Calculated properties

At the SevenNet-0 (machine-learned potential) level, Na2POF5 [Imm2] shows an E_form of -2.53 eV atom⁻¹.

At the r²SCAN level, Au2Pd2Zn [I4/mmm] shows a cell parameter a of 2.930 Å, a c of 18.10 Å, a theoretical density of 14.37 g/cm³ and an average nearest-neighbor distance of 2.693 Å.